Calculated properties

monoclinic HfO$_{2}$(-111) hydroxylated to 2.3 OH/nm² at terminal sites and 2.3 OH/nm² at bridging sites, MoF6 adsorbed, in-plane cell area 1.31 nm², pressure of the gas 10 Pa / transition-state theory on ωB97M-V//r²SCAN+rVV10 (remark: not checked against measurements; includes a rearrangement of the surface; the adsorbed molecule has a nearly broken bond; the reference surface relaxed to a lower form) / base-10 logarithm of the equilibrium fractional coverage of the intact adsorbate at 250 °C, without reactions: 0.0
TiN(111) with F adsorbed at full coverage in the would-be N positions of the next layer, tetrakis(ethylmethylamido)hafnium adsorbed, in-plane cell area 0.93 nm², pressure of the gas 10 Pa / transition-state theory on rev-vdW-DF2//r²SCAN+rVV10 (remark: not checked against measurements; crowded by its periodic images) / base-10 logarithm of the equilibrium fractional coverage of the intact adsorbate at 250 °C, without reactions: -8.3
W (110), bare, HfI4 adsorbed on a full inhibitor layer of pyridine (bound by pyridine → C5H4N* + ½ H2; 4.7 per nm²), less one molecule per cell,, in-plane cell area 1.48 nm², pressure of the gas 10 Pa / transition-state theory on rev-vdW-DF2//r²SCAN+rVV10 (remark: not checked against measurements; it binds more strongly between the inhibitors; with estimated vibrations) / base-10 logarithm of the equilibrium fractional coverage of the intact adsorbate at 250 °C, without reactions: -6.6